First-principles data

Formula	Symmetry	Functional	Calculated band gap [eV]
BIO₃Pb₂	P321	HSE06	3.90
barium metasilicate (BaSiO₃)	Pnma	HSE06	5.81